DFT results

Calculations on Ge on Si's site next to a vacancy of Si in diamond cubic Si (Fd-3m) (net spin 1 μB at charge -1 and 0 μB at charge -2, in a metastable form at charge -1) with hybrid DFT (HSE06) (remark: such values missed their lab check) yield a Franck–Condon energy EFC in final charge state -1, from the ground-state geometry of initial charge state -2 of 0.28 eV and a Franck–Condon energy EFC in final charge state -2, from the ground-state geometry of initial charge state -1 of 0.29 eV.
With HISS, we obtain for the Ni_Si defect in zinc-blende SiGe (F-43m) (ordered alloy, total magnetic moment 2 μB for q = 0 and 1 μB for q = -1) (remark: the same atoms are lower as another defect; the spin is unsure; such values missed their lab check) a Franck–Condon energy EFC in final charge state 0, from the ground-state geometry of initial charge state -1 of 0.15 eV, a Huang-Rhys parameter for charge state 0, from the relaxed geometry of charge state -1 of 12, an energy of the effective phonon mode at charge 0, 1D configuration coordinate for the 0/-1 transition of 12 meV, a Franck–Condon energy EFC in final charge state -1, from the ground-state geometry of initial charge state 0 of 0.15 eV, a Huang-Rhys parameter for charge state -1, from the relaxed geometry of charge state 0 of 11 and an energy of the effective phonon mode at charge -1, 1D configuration coordinate for the 0/-1 transition of 13 meV.